Simulation summary

formula, space group, functional, compression modulus [GPa]
Pd2Ge3, "P63/mmc, hexagonal", DFT-HSE06, 117
KAlTe2, "I4/mcm, tetragonal", SevenNet-l3i5+D3(BJ) (machine-learned potential), 23
Hf5C4O, "Immm, orthorhombic", DFT-r2SCAN, 239
NbMnGa, "I4mm, tetragonal", MACE-MPA-0 (machine-learned potential), 134
NaPb4Ta3O12, Im-3m, DFT-PBEsol, 148
Hg2ZnSeTe2, "P3m1, trigonal", Stillinger-Weber (force field), 48
Nb10Cr, "C2/m, monoclinic", DFT-PBEsol, 187
Co3AlNi4, P2/m, PET-OMat-S (machine-learned potential), 179
Cs2PdMgBr6, I4/mmm, PET-MAD-S 1.6 (machine-learned potential), 18
SrScFe4Ge4, C2/m, MACE-MPA-0 (machine-learned potential), 76
ScPtAuCu, "Pmmm, orthorhombic", PET-OMat-S (machine-learned potential), 136
PtAgIr6, P4/mmm, PET-OMat-S (machine-learned potential), 276